First-principles data

HSE06-D3(BJ)//r²SCAN+rVV10 with a ωB97M-V cluster correction predicts that the etch step (*O)SiF3 + H2O(g) + H2O(g) → *OH + H2O(g) + SiF3(OH)(g) (H2O breaking the last Si-O back bond, with a second H2O as the proton's relay; once the site has reacted with 2 HF) on hydroxylated (101) face of α-cristobalite (SiO₂) bearing 4.9 Q³ silanols per nm² (1.63 nm² slab model) (remark: r2SCAN+rVV10 missed its lab check on barriers; a higher saddle may lie on the way; the saddle covers only a later part of the step) has an activation energy E_a with respect to the adsorbed reactant state of 1.23 eV, a transition-state energy relative to the separated reactants of -0.20 eV and an effective barrier (largest energy rise from an earlier to a later state along the pathway, including desorption) of 1.65 eV.

RPBE//r²SCAN+rVV10 gives the ligand transfer F* + Sn(CH3)4 → CH3* + SnF(CH3)3, which hands CH3 to a top Zn atom (originally bonded to 4 F and 1 O) on fluorinated (101̄0)-oriented wurtzite ZnO, fluorine areal density 11.9×10¹⁴ cm⁻² (A = 1.34 nm² per surface cell) (remark: r2SCAN+rVV10 missed its lab check on barriers; the surface is metastable, as it has a lower form) an energy barrier from the adsorbed state of 1.20 eV, a transition-state energy relative to the separated reactants of 1.68 eV and a reverse activation barrier relative to the adsorbed products of 0.99 eV.

RPBE//r²SCAN+rVV10 gives the reaction CoCp2 → Co(C5H5)* + C5H5* (dissociative adsorption) on uncovered Si(100)-p(2×2) with buckled surface dimers (lateral cell area of 1.18 nm²) (remark: r2SCAN+rVV10 missed its lab check on barriers; a lower path may exist; its electronic state is in doubt; the saddle covers only part of the step) an energy barrier measured from the adsorbed state of 1.22 eV and a transition-state energy relative to the separated reactants of 0.32 eV.

HSE06-D3(BJ)//r²SCAN+rVV10 predicts that the ligand transfer F* + SiF2Cl2 → Cl* + SiF3Cl, which hands Cl to a top Li atom (originally bonded to 5 F) on LiF(100) (1.18 nm² cell) (remark: r2SCAN+rVV10 missed its lab check on barriers; a lower path may exist) has an energy barrier from the adsorbed state of 0.71 eV, a transition-state energy relative to the separated reactants of 0.16 eV, a reverse activation barrier relative to the adsorbed products of 0.93 eV and an overall activation energy with desorption included, taken as the largest climb from any state to a later one of 0.71 eV.

HSE06-D3(BJ)//r²SCAN+rVV10 predicts that the etch step *OH + *OH → *O + H2O(g) (H2O forming from OH and a neighbouring OH; once the site has reacted with 2 HBr) on adsorbate-free (11̄02) surface of alpha-phase Al₂O₃ (1.22 nm² slab model) (remark: not checked against measurements; the initial surface may have a lower form) has a reaction barrier of 1.55 eV and an E_a,rev (from adsorbed products) of 0.13 eV.

rev-vdW-DF2//r²SCAN+rVV10 predicts that the etch step *TiF + *O + HF(g) + HF(g) → *TiF-F + *O-H + HF(g), where F is shared with Ti (HF splitting its H-F bond over TiF and O, with a second HF as the proton's relay) on fluorinated anatase TiO₂(101) surface with terminal and bridging F densities of 5.2 and 5.2 nm⁻² (at a site with one Ti that starts bonded to O at 1.86, O at 1.93, O at 1.93, O at 1.96, O at 2.00 and F at 1.98 Å, 1.16 nm² cell) (remark: not checked against measurements) has an activation energy E_a with respect to the adsorbed reactant state of 0.93 eV, a transition-state energy relative to the separated reactants of 0.35 eV, an E_a,rev (from adsorbed products) of 0.08 eV and an effective barrier (largest energy rise from an earlier to a later state along the pathway, including desorption) of 1.18 eV.

rev-vdW-DF2//r²SCAN+rVV10 predicts that the etch step *ReO2 + *O → ReO3(g) (the Re is an adatom, and takes O from the terrace) on Re(0001) whose terrace holds 3.8 O atoms per nm² (A = 1.05 nm² per surface cell) (remark: not checked against measurements; a higher saddle may lie on the way) has an energy barrier of 1.01 eV and a reverse activation barrier relative to the adsorbed products of 0.38 eV.

HSE06-D3(BJ)//r²SCAN+rVV10 with a CCSD(T) cluster correction predicts that the reaction N-H* + AlH3(NEtMe2) → N-AlH2(NEtMe2)* + H2 (first ligand exchange) on β-Si₃N₄(0001) surface with 6.0 NH₂/nm² and 6.0 NH/nm² (lateral cell size 1.50 nm²) (remark: r2SCAN+rVV10 missed its lab check on barriers) has a reaction barrier with respect to the adsorbed initial state of 1.21 eV, a transition-state energy relative to the separated reactants of 0.37 eV and an activation barrier for the reverse reaction, starting from the adsorbed products of 1.29 eV.

RPBE//r²SCAN+rVV10 gives the reaction N-AlMe2* + H → N-AlMe(CH2)* + H2 (hydrogen abstraction by a radical; following N-H* + AlMe3 → N-AlMe2* + CH4; the grafted Al is bonded to one N and one NH2 of the surface) on AlN(101̄0) terminated by Al–NH₂ and N–H groups (one per surface Al and N, respectively) (lateral cell size 0.93 nm²) (remark: not checked against measurements) a reaction barrier with respect to the adsorbed initial state of 0.18 eV.

RPBE//r²SCAN+rVV10 gives the etch step CF3I(g) → CF3 (on 1 Ge) + I (on 1 Ge) (CF3I breaking its C-I bond) on bare Ge(111), with adatoms and rest atoms (2×2) (1.66 nm² slab model) (remark: not checked against measurements) an activation energy E_a with respect to the adsorbed reactant state of 0.71 eV, a transition-state energy relative to the separated reactants of 0.64 eV and a reverse activation barrier of 1.95 eV.

RPBE//r²SCAN+rVV10 gives the reaction PH3(g) + Cl* → PH2* + HCl(g) (exchange with a surface group; the molecule's H atom bonds to the surface group's Cl atom, and the rest of the molecule stays on the surface) at a surface Ga atom on GaAs(001)-c(4×4)α, otherwise clean (neighbouring As bonded to H, the block's central dimer, 1.28 nm² in-plane cell) (remark: not checked against measurements; the barrier may be largely the molecule's release from another site) an energy barrier measured from the adsorbed state of 1.60 eV, a transition-state energy relative to the separated reactants of 1.31 eV and an E_a,rev (from adsorbed products) of 0.12 eV.

RPBE//r²SCAN+rVV10 predicts that the reaction Si-H* + MgCp2 → Si-Mg(C5H5)* + CpH (ligand exchange on a hydrogen-ended surface) on Si₀.₅Ge₀.₅(100)-(2×1):H surface (one H per dimer atom) (lateral cell area of 1.22 nm²) (remark: not checked against measurements; one random arrangement of the alloy) has an energy barrier measured from the adsorbed state of 1.45 eV, a transition-state energy relative to the separated reactants of 1.81 eV, an E_a,rev (from adsorbed products) of 0.71 eV and an overall reaction barrier, maximum energy rise from any state to a subsequent state, including product desorption of 1.81 eV.

HSE06-D3(BJ)//r²SCAN+rVV10 gives the reaction O-H* + TiCl4 → O-TiCl3* + HCl (first ligand exchange) on hydroxyl-terminated hexagonal La₂O₃(0001) with a surface OH density of 10.0 nm⁻² (lateral cell area of 1.20 nm²) (remark: r2SCAN+rVV10 missed its lab check on barriers; other bonds change too; the products lie above the transition state; the saddle covers only part of the step) an energy barrier measured from the adsorbed state of 0.82 eV.

RPBE//r²SCAN+rVV10 gives the reaction O-H* + O-AlMe2* → (O)2AlMe* + CH4 (later ligand exchange; following O-H* + AlMe3 → O-AlMe2* + CH4; the grafted Al is bonded to one O and one OH of the surface) on amorphous Ta2O5 with 4.7 OH per nm² (1.27 nm² cell) (remark: r2SCAN+rVV10 missed its lab check on barriers; one patch of a glass that a learned potential made) an activation energy E_a of 1.03 eV and an E_a,rev (from adsorbed products) of 1.39 eV.

r²SCAN+rVV10 gives the reaction H(g) + SiH3* → SiH2* + H2(g) (abstraction by a radical) at a surface C atom on 2×1-reconstructed diamond(001) surface, otherwise fully H-terminated (H adsorbed on a neighbouring C atom, 1.01 nm² slab cell) (remark: this method missed its lab check on barriers; no saddle was found) an E_a from the start of the path of 0.00 eV and an overall reaction barrier, maximum energy rise from any state to a subsequent state, including product desorption of 0.04 eV.

r²SCAN+rVV10 gives the ligand transfer O* + TiF4 → O-TiF3* + F*, which hands F to a top Zr atom (originally bonded to 6 O) on m-ZrO₂(1̄11), clean surface (A = 1.33 nm² per surface cell) (remark: not checked against measurements) an energy barrier from the adsorbed state of 0.34 eV, a transition-state energy relative to the separated reactants of -2.63 eV, a reverse activation barrier, E_a,rev of 0.15 eV and an overall energy barrier (largest energy rise from any state to any later state) of 0.34 eV.

rev-vdW-DF2//r²SCAN+rVV10 predicts that the reaction Cu(acac)2 → Cu(acac)* + acac* (dissociative adsorption) on bare Mo(110) (1.12 nm² cell) (remark: r2SCAN+rVV10 missed its lab check on barriers; a higher saddle may lie on the way; a lower path may exist; crowded by its periodic images; the saddle covers only a later part of the step; the saddle may be that of another motion) has an energy barrier measured from the adsorbed state of 0.28 eV and an overall activation energy, largest rise from any state to a later one of 0.28 eV.

rev-vdW-DF2//r²SCAN+rVV10 gives the reaction WCl5 → WCl4* + Cl* (dissociative adsorption) on clean (100) surface of TiN (lateral cell area of 1.16 nm²) (remark: r2SCAN+rVV10 missed its lab check on barriers; its electronic state is in doubt) an energy barrier measured from the adsorbed state of 0.92 eV, a transition-state energy relative to the separated reactants of -4.26 eV and a barrier for the reverse reaction of 0.99 eV.

rev-vdW-DF2//r²SCAN+rVV10 gives the ligand transfer F* + BCl3 → Cl* + BFCl2, which hands Cl to a top Ga atom (originally bonded to 5 F; already with 1 Cl in place of as many F) on GaF₃(011̄2), fivefold site (A = 2.01 nm² per surface cell) (remark: r2SCAN+rVV10 missed its lab check on barriers; other bonds change too) a forward barrier measured from an intermediate of 0.33 eV, a transition-state energy relative to the separated reactants of -0.69 eV and a reverse barrier from an intermediate of 0.27 eV.

r²SCAN+rVV10 predicts that the etch step (*C)Si(OH)3 + H2O(g) → *CH + Si(OH)4(g) (H2O breaking the last Si-C back bond; once the site has reacted with 2 H2O) on 4H-SiC(0001), with one H on each top Si atom (0.98 nm² cell) (remark: this method missed its lab check on barriers; on the hexagonally stacked one of this polytype's two terraces) has an activation energy E_a with respect to the adsorbed reactant state of 1.54 eV and a transition-state energy relative to the separated reactants of 0.96 eV.

r²SCAN+rVV10 gives the reaction AlMe* → Al* + Me* (further dissociation; following AlMe3 → AlMe2* + Me* and then AlMe2* → AlMe* + Me*; the grafted Al is bonded to four W of the surface) on bare W(110) (1.13 nm² cell) (remark: not checked against measurements) an activation energy E_a of 0.72 eV and a barrier for the reverse reaction of 0.08 eV.

rev-vdW-DF2//r²SCAN+rVV10 gives the reaction O-H* + HfCl4 → O-HfCl3* + HCl (first ligand exchange) on hydroxylated monoclinic HfO2(-111), with 2.3 terminal OH, 2.3 bridging OH and 2.3 H2O per nm² (1.31 nm² cell) (remark: r2SCAN+rVV10 missed its lab check on barriers; a higher saddle may lie on the way; other bonds change too; the products lie above the transition state; the saddle covers only part of the step; the saddle may be that of another motion) a reaction barrier with respect to the adsorbed initial state of 0.68 eV and a transition-state energy relative to the separated reactants of -1.69 eV.

HSE06-D3(BJ)//r²SCAN+rVV10 predicts that the reaction H2O(g) + CH3* → OH* + CH4(g) (exchange with a surface group; the molecule's H atom bonds to the surface group's C atom, and the rest of the molecule stays on the surface) at a surface In atom on H-passivated InN(0001), except at the reaction site (H adatoms at 0.75 per surface atom, one of them on an adjacent In, 1.30 nm² cell) (remark: not checked against measurements) has an energy barrier measured from the adsorbed state of 0.84 eV, a transition-state energy relative to the separated reactants of -0.24 eV and an E_a,rev (from adsorbed products) of 0.58 eV.